| Crystal | Symmetry | Theory | Density of states within about 0.2 eV of the Fermi level [states/eV per atom] |
|---|---|---|---|
| MoSi | P4/nmm | LDA | 0.368 |